[r²SCAN+rVV10 + harmonic transition-state theory on rescaled rev-vdW-DF2 geometries and vibrations] out-diffusion of H toward the Al-terminated γ-TiAl(110) surface, indices of the four-atom cell, 1.5 H atoms/nm², from its most stable site 2.15 to 5 Å deep to that up to 2.15 Å deep, no tunneling (remark: not checked against measurements; the slab may have a lower magnetic state): decimal logarithm of the rate constant k in reciprocal seconds at 200 °C = 5.7, decimal logarithm of the rate constant k in reciprocal seconds at 300 °C = 7.0, decimal logarithm of the rate constant k in reciprocal seconds at 400 °C = 7.8
[r²SCAN+rVV10 + harmonic transition-state theory on rescaled rev-vdW-DF2 geometries and vibrations] inward diffusion of P at the Mo(110) surface, 1.8 P atoms/nm², from its most stable site on the surface to that up to 2.15 Å deep (remark: not checked against measurements; the saddle leads to a state with a displaced host atom): decimal logarithm of the rate constant k in reciprocal seconds at 200 °C = -60.5, decimal logarithm of the rate constant k in reciprocal seconds at 300 °C = -47.7, decimal logarithm of the rate constant k in reciprocal seconds at 400 °C = -38.8
[RPBE + harmonic transition-state theory on rescaled rev-vdW-DF2 geometries and vibrations] near-surface diffusion of atomic B into the Cu(100) slab, 1.7 B nm⁻², initial state: lowest-energy site ≤ 2.15 Å deep, final state: lowest-energy site 2.15–4.3 Å deep (remark: not checked against measurements; a host atom moved far off its site; metastable, as a structure with a displaced host atom lies lower; a whole plane shifted sideways, so it may depend on the slab's size): decimal logarithm of the rate constant k in reciprocal seconds at 200 °C = 4.7, decimal logarithm of the rate constant k in reciprocal seconds at 300 °C = 6.1, decimal logarithm of the rate constant k in reciprocal seconds at 400 °C = 7.1
[r²SCAN+rVV10 + harmonic transition-state theory on rescaled rev-vdW-DF2 geometries and vibrations] inward migration of oxygen at the Ni/Si-terminated (010) surface of NiSi, axis order b < a < c, weakest-bound atom of the adsorbed O layer, 10.4 nm⁻² or 6 per cell, with the others on the surface, most stable surface site to most stable site (depth ≤ 2.15 Å) (remark: not checked against measurements; a whole plane shifted sideways, so it may depend on the slab's size): decimal logarithm of the rate constant k in reciprocal seconds at 200 °C = -14.7, decimal logarithm of the rate constant k in reciprocal seconds at 300 °C = -9.8, decimal logarithm of the rate constant k in reciprocal seconds at 400 °C = -6.4